GaSiO3 [P-31m], +1.5% shear strain between [1-100] and [0001] / DFT-r2SCAN / hole mass (harmonic mean over directions): 0.604 m_e / energy relative to the unstrained cell: 0.266 meV/atom / shear stress: 0.571 GPa
Li5HF4 [C2/m] / DFT-r2SCAN (remark: doubtful) / hole mass (harmonic mean over directions): 2.554 m_e
C16H15 [P-1] / r2SCAN+D3(BJ) (remark: doubtful) / hole mass (harmonic mean over directions): 2.003 m_e
NaPbCoH6 [F-43m] / SCAN / hole mass (harmonic mean over directions): 1.498 m_e
double perovskite strontium aluminum niobate, +3% biaxial strain parallel to (001) / AM05 (remark: doubtful) / hole mass (harmonic mean over directions): 1.195 m_e
Cd2Ge3O8 [C2/m] / DFT-r2SCAN (remark: doubtful) / hole mass (harmonic mean over directions): 1.865 m_e
Zr2SOH2Br2 [Pm] / r2SCAN+D3(BJ) / hole mass (harmonic mean over directions): 1.028 m_e / median energy of the optical transitions: 6.004 eV
sodium hydrogen selenide (NaHSe) [Ama2] / N12 (remark: doubtful) / hole mass (harmonic mean over directions): 1.054 m_e
diphosphorus triselenide (P2Se3) [P-3m1] / HSE06+D3(BJ) (remark: doubtful) / hole mass (harmonic mean over directions): 0.271 m_e
BaLi2O2 [I4_1/amd] / WC / hole mass (harmonic mean over directions): 1.066 m_e / shear modulus (Hill average): 30.25 GPa / Young's modulus (Hill average): 78.59 GPa / elastic constant C11: 108.5 GPa / elastic constant C12: 23.65 GPa
Cs2CaZn2S4 [C2/m] / DFT (LDA) / hole mass (harmonic mean over directions): 0.736 m_e
NaMg2AlSeS3 [Cm], +2% biaxial strain in the (010) plane / DFT-HSE06 (remark: doubtful) / hole mass (harmonic mean over directions): 1.792 m_e
carbon disulfide (CS2) [Pa-3] / MGGAC / hole mass (harmonic mean over directions): 1.671 m_e
LiBSe2 [I-42d], uniaxially strained by -1.5% along [001] / MS0 / hole mass (harmonic mean over directions): 0.413 m_e / median energy of the optical transitions: 6.759 eV / energy relative to the unstrained cell: 0.510 meV/atom / uniaxial stress, positive in tension: -0.593 GPa
Cs2LiNF6 [Fm-3m], pressurized to 6 GPa / DFT-HSE06 (remark: doubtful) / hole mass (harmonic mean over directions): 3.142 m_e
CsAs4N3O6 [P6/mmm] / SOGGA / hole mass (harmonic mean over directions): 2.237 m_e / median energy of the optical transitions: 7.209 eV
Ba3SnTe4 [Pmm2] / DFT-r2SCAN / hole mass (harmonic mean over directions): 0.561 m_e / shear modulus (Hill average): 15.61 GPa / Young's modulus (Hill average): 39.84 GPa / Poisson's ratio (Hill average): 0.276 / longitudinal speed of sound in a polycrystal: 3.133 km/s
C10H4N4S4 [P2_1/c], pressurized to 4 GPa / r2SCAN+rVV10 (remark: doubtful) / hole mass (harmonic mean over directions): 0.790 m_e
Gd2CrO6 [I-42m] / MVS / hole mass (harmonic mean over directions): 2.335 m_e / largest spin moment on one atom: 6.752 μB
Pb2Cd4Se3Te3 [Cm] / PBEsol+D3(BJ) / hole mass (harmonic mean over directions): 0.705 m_e
cesium tetrafluoroarsenate(III) (CsAsF4) [C2] / DFT-HSE06 (remark: doubtful) / hole mass (harmonic mean over directions): 5.556 m_e
Ga4Al4P5As3 [Pmm2] / DFT-PBEsol / hole mass (harmonic mean over directions): 0.234 m_e
aluminum nitride (AlN), applied [1-100]–[11-20] shear of +4.5% / DFT-PBEsol (remark: doubtful: the result may have an error that comes from the set-up or the analysis) / hole mass (harmonic mean over directions): 0.721 m_e
NiPtO4 [P-3m1], uniaxially strained by -1% along [0001] / r2SCAN+SOC / hole mass (harmonic mean over directions): 2.646 m_e